Calculated properties

Within PBEsol, Al$_{3}$In$_{4}$P$_{2}$As$_{5}$ (#160) is found to have a heat of formation of -0.29 eV/atom.
Ga$_{4}$ScZr (#191) was studied in PBEsol, where its heat of formation equals -0.57 eV/atom.
In$_{3}$CuMn$_{2}$ (#123) was studied in r2SCAN, where its heat of formation equals 0.03 eV/atom.
Within PBEsol, Cu3AgCd2Si2Se4Te4 (C2) is found to have a heat of formation of -0.22 eV/atom.